{"formula": "ZnCo", "sg": "P4/mmm, no. 123", "case": "double counting: fixed, kelvin: 600", "xc": "r2SCAN+DMFT at 600 K with a fixed double counting", "share of the density of states projected onto magnetic ions at the poorer gap edge in dynamical mean-field theory (0 if there is no gap or a wide band sets it) [%]": 0.00}
{"formula": "Ba2Ge2Bi", "sg": "Fmmm", "xc": "DFT (r2SCAN)", "magnetization M [μ_B/atom]": 0.00}
{"formula": "rhombohedral CsGeBr3", "sg": "R3m", "xc": "r2SCAN+rVV10", "formation energy from the elements [eV/atom]": -1.24}
{"formula": "HfScGe₂N₅", "sg": "P-1, no. 2", "xc": "DFT (r2SCAN)", "volume [Å³ per atom]": 12.3}
{"formula": "MoMgF₈", "sg": "P-1, no. 2", "xc": "r2SCAN+rVV10", "formation energy from the elements [eV/atom]": -2.93}
{"formula": "RuSrN", "sg": "P4₂/mmc, no. 131", "xc": "DFT (PBEsol)", "formation energy from the elements [eV/atom]": -0.35}
{"formula": "AlBi₂O₅", "sg": "Pmc2₁, no. 26", "xc": "r2SCAN+rVV10", "volume [Å³ per atom]": 13.2}
{"formula": "CoSrGe(213)", "sg": "I4₁md, no. 109", "xc": "DFT (r2SCAN)", "specific surface energy [J/m2]": 0.88}
{"formula": "Mo₃Fe₃CH₂", "sg": "Fd-3m, no. 227", "xc": "DFT (r2SCAN)", "bulk modulus B [GPa]": 229}
{"formula": "Au₃Ag₅Si₂", "sg": "Pmma, no. 51", "case": "treated as non-magnetic", "xc": "DFT (r2SCAN)", "mass density [g/cm3]": 10.96, "cohesive energy [eV/atom]": 3.41, "D(E_F) [per eV per atom]": 0.212}
{"formula": "Ba₂AuP₂O₈", "sg": "C2/m, no. 12", "xc": "hybrid DFT (HSE06)", "computed band gap E_g [eV]": 2.37}
{"formula": "NiCuO₂", "sg": "C2/m, no. 12", "xc": "r2SCAN+U", "computed min. direct gap [eV]": 1.59}
{"formula": "magnesium carbodiimide", "sg": "R-3m, no. 166", "xc": "AFQMC on cohesion (against r2SCAN)", "change in cohesive energy on going from DFT to auxiliary-field QMC [eV/atom]": -0.08}
{"formula": "Pt₃Ni₂", "sg": "Immm, no. 71", "xc": "DFT (r2SCAN)", "magnetization M [μ_B/atom]": 0.59}
{"formula": "MoTiZn₂N₄", "sg": "Pm, no. 6", "xc": "DFT (r2SCAN)", "mass density [g/cm3]": 6.17, "cohesive energy [eV/atom]": 4.71}
{"formula": "NbAsO₃", "sg": "P-1, no. 2", "xc": "r2SCAN+rVV10", "volume [Å³ per atom]": 14.2}
{"formula": "MoSc", "sg": "Pm-3m, no. 221", "xc": "DFT (r2SCAN)", "magnetization M [μ_B/atom]": 0.00}
{"formula": "NaTcO₅As", "sg": "Pna2₁, no. 33", "xc": "DFT (r2SCAN)", "magnetization M [μ_B/atom]": 0.00}
{"formula": "Fe2NiPdAl4", "sg": "P4/mmm", "xc": "r2SCAN+rVV10", "magnetization M [μ_B/atom]": 0.11}
{"formula": "ScAg₂SbO₅", "sg": "C2, no. 5", "xc": "r2SCAN+rVV10", "volume [Å³ per atom]": 14.9}
{"formula": "CaLaIr2", "sg": "Cmcm", "xc": "a learned potential, on a structure that the potential relaxed and DFT didn't", "mean atomic volume of the structure optimised with a machine-learned potential and not with DFT [Å³ per atom]": 23.98, "formation energy from a machine-learning potential on its own relaxed structure without DFT relaxation [eV/atom]": -0.308, "MLIP energy above competing phases (MLIP-relaxed structure, no DFT relaxation) [meV per atom]": 221}
{"formula": "Y₂Sr₃Sb₄", "sg": "R3, no. 146", "xc": "DFT (r2SCAN)", "mass density [g/cm3]": 5.13, "ΔE vs. competing phases [meV per atom]": 82, "cohesive energy [eV/atom]": 3.89}
{"formula": "IrTiMnO₆", "sg": "P4₂nm, no. 102", "xc": "r2SCAN+U", "mass density [g/cm3]": 7.08, "ΔE vs. competing phases [meV per atom]": 39}
{"formula": "Fe₅B₃", "sg": "I4/mcm, no. 140", "xc": "r2SCAN with spin-orbit coupling in second variation", "r2SCAN m_orb at the site with the largest local moment [Bohr magnetons]": 0.039}